Computed values

1. Sc2Te3 (R-3m): PBE+D3(BJ) cell length a 4.064 Å, unit cell dimension c 29.84 Å, D_calc 5.519 g/cm3, ⟨d_NN⟩ 2.860 Å, average layer spacing d_avg 9.945 Å [experiment: Sc2Te3 (phase not stated): density = 5.29 g/cm³]
2. ordered In0.8Al0.2As0.2Sb0.8 (Cm, #8), Hg substituting for In (site 1 of 4), site fraction 1/12: r2SCAN cell length a 7.805 Å, cell parameter along the b axis 4.529 Å, unit cell dimension c 18.63 Å, average nearest-neighbor distance at the 4-coordinate dopant site 2.780 Å, lattice volume change on a per-atom basis -0.488 %
3. ZnTe (R3m), under +2% of biaxial strain in the (111) plane: PBE cell length a 4.458 Å, unit cell dimension c 10.54 Å
4. Ga2NAs (P-4m2, #115): PBEsol cell length a 3.596 Å, unit cell dimension c 5.074 Å
5. willemite-II Si3N4: r2SCAN cell length a 6.441 Å
6. ordered W0.375Mo0.625N (P-6m2, #187), P substituting for N (site 4 of 4), doped with 4.17% phosphorus: r2SCAN cell length a 2.865 Å, unit cell dimension c 23.12 Å, average nearest-neighbor distance at the 6-coordinate dopant site 2.313 Å, lattice volume change on a per-atom basis 1.873 %
7. anti-ReO3 Cu3N, C substituting for N, site fraction 1/8: r2SCAN cell length a 3.797 Å, average nearest-neighbor distance at the 6-coordinate dopant site 1.890 Å, lattice volume change on a per-atom basis 0.073 %
8. Sn2MgGeO4 (Pm, #6): rVV10 cell length a 5.939 Å, cell parameter along the b axis 3.984 Å, unit cell dimension c 6.137 Å
9. In2Cd (C2/m, #12): PBEsol cell length a 5.668 Å, cell parameter along the b axis 3.369 Å, unit cell dimension c 7.605 Å, D_calc 7.823 g/cm3, ⟨d_NN⟩ 3.137 Å, ∠(a, c) of the conventional cell 91.02 °
10. zinc-blende GaP, Se substituting for P, site fraction 1/16: PBE cell length a 5.537 Å, average nearest-neighbor distance at the 4-coordinate dopant site 2.563 Å, lattice volume change on a per-atom basis 1.975 %
11. Ba3Sr3Pb2O2 (P-4m2), Ca substituting for Sr (12-fold site), 8.33% Ca: PBE cell length a 5.388 Å, unit cell dimension c 10.74 Å, average nearest-neighbor distance at the 2-coordinate dopant site 2.503 Å, lattice volume change on a per-atom basis -0.551 %
12. wollastonite (CaSiO3) (P-1, #2): r2SCAN cell length a 7.090 Å, cell parameter along the b axis 7.329 Å, unit cell dimension c 7.939 Å
13. RhRu5 (C2/m, #12): PBEsol cell length a 13.85 Å, cell parameter along the b axis 2.664 Å, unit cell dimension c 4.617 Å, D_calc 12.57 g/cm3, ⟨d_NN⟩ 2.638 Å, ∠(a, c) of the conventional cell 109.5 °
14. ZrTiSi4 (F222): PBEsol cell length a 4.926 Å, cell parameter along the b axis 8.423 Å, unit cell dimension c 8.734 Å, D_calc 4.608 g/cm3, ⟨d_NN⟩ 2.589 Å, minimum interatomic distance 2.573 Å
15. CrVCSi (R3m, #160), Ta substituting for vanadium, doped with 14.3% tantalum: r2SCAN cell length a 2.948 Å, unit cell dimension c 18.47 Å, average nearest-neighbor distance at the 3-coordinate dopant site 2.213 Å, lattice volume change on a per-atom basis 1.195 %
16. CaZrO3 (P3m1): LDA cell length a 3.526 Å, unit cell dimension c 5.599 Å, D_calc 4.940 g/cm3, ⟨d_NN⟩ 2.123 Å, minimum interatomic distance 1.981 Å [experiment: CaZrO3 (perovskite type, Pnma): density = 4.621 g/cm³ (X-ray cell volume)]
17. CuLi2TeS3I (Cm, #8): PBE cell length a 8.780 Å, cell parameter along the b axis 7.605 Å, unit cell dimension c 5.829 Å, D_calc 3.662 g/cm3, ⟨d_NN⟩ 2.420 Å, ∠(a, c) of the conventional cell 93.97 °
18. Ga4As3N (P-43m, #215), Se substituting for As, site fraction 1/12: PBEsol cell length a 5.382 Å, average nearest-neighbor distance at the 4-coordinate dopant site 2.525 Å, lattice volume change on a per-atom basis 0.614 %
19. w-BN: PBEsol cell length a 2.540 Å, unit cell dimension c 4.202 Å, D_calc 3.510 g/cm3, ⟨d_NN⟩ 1.559 Å, minimum interatomic distance 1.559 Å [experiment: a = 2.55, c = 4.213 Å (w-BN, 298 K, X-ray structural analysis), density = 3.48 g/cm³ (wurtzite, 300 K)]
20. TaZr2C2N (I4/mmm, #139), Ti substituting for Zr, site fraction 1/10: r2SCAN cell length a 3.243 Å, unit cell dimension c 13.67 Å, average nearest-neighbor distance at the 6-coordinate dopant site 2.255 Å, lattice volume change on a per-atom basis -1.390 %
21. ordered Sc0.625Al0.375N (Cmm2, #35): PBEsol cell length a 6.111 Å, cell parameter along the b axis 8.732 Å, unit cell dimension c 6.107 Å, D_calc 4.257 g/cm3, ⟨d_NN⟩ 2.114 Å, average distance between Al and its 6 nearest neighbours 2.118 Å
22. CoMnGe2 (P6/mmm, #191): PBEsol cell length a 4.960 Å, unit cell dimension c 7.821 Å
23. Ga2In4As5Sb (P3m1, #156): PBE cell length a 4.332 Å, unit cell dimension c 21.22 Å
24. ordered Ge0.5Si2.5N4 (Pm, #6): r2SCAN cell length a 7.659 Å, cell parameter along the b axis 2.934 Å, unit cell dimension c 7.684 Å
25. ordered Ni2Ge0.5Si0.5 (Pmn2_1, #31), Al substituting for Si, site fraction 1/4: PBEsol cell length a 3.750 Å, cell parameter along the b axis 4.977 Å, unit cell dimension c 7.134 Å, average nearest-neighbor distance at the 10-coordinate dopant site 2.473 Å, lattice volume change on a per-atom basis 0.491 %
26. Mo2SeTe3 (P3m1), Sb substituting for Te (site 6 of 6), 1 in 18: rVV10 cell length a 3.533 Å, unit cell dimension c 27.78 Å, average nearest-neighbor distance at the 3-coordinate dopant site 2.801 Å, lattice volume change on a per-atom basis -0.613 %
27. TaNi2 (I4/mmm), Ti substituting for Ta, 11.1% Ti: PBEsol cell length a 3.126 Å, unit cell dimension c 7.794 Å, average nearest-neighbor distance at the 10-coordinate dopant site 2.561 Å, lattice volume change on a per-atom basis -0.597 %
28. ordered Mg0.5Cd0.25Zn0.25O (R3m, #160): PBE cell length a 3.103 Å, unit cell dimension c 30.89 Å
29. CrFeO3 (R-3): r2SCAN cell length a 5.007 Å, unit cell dimension c 13.59 Å
30. Zr2Ge2PCl (P4mm, #99), Se substituting for P, site fraction 1/4: PBE cell length a 3.703 Å, unit cell dimension c 8.161 Å, average nearest-neighbor distance at the 5-coordinate dopant site 2.846 Å, lattice volume change on a per-atom basis 1.234 %
31. zinc-blende CdSe (F-43m), Ag substituting for Cd, 1 in 16: PBE cell length a 6.188 Å, average nearest-neighbor distance at the 4-coordinate dopant site 2.640 Å, lattice volume change on a per-atom basis -0.660 %
32. CuZnS4 (P21/c): PBE cell length a 5.895 Å, cell parameter along the b axis 5.909 Å, unit cell dimension c 5.933 Å, D_calc 4.132 g/cm3, ⟨d_NN⟩ 2.199 Å, ∠(a, c) of the conventional cell 90.09 °